compound; symmetry; system; functional; remark; electronic density of states near the Fermi level (within about 0.2 eV) [states/eV per atom]
YCd4; P21/m; on the lattice of YGa4; r2SCAN; doubtful: a control may not isolate what it is meant to, or may not be quite as described; 0.570
A15 V3Ge; Pm-3n, No. 223; -; BLYP; -; 1.604